DFT results

| formula | case | functional | WF [eV] |
|---|---|---|---|
| Pd₂In₃ | slab cut parallel to the (100) plane, about 11 Å thick, with Sn for the outermost In | HSE06 | 4.58 |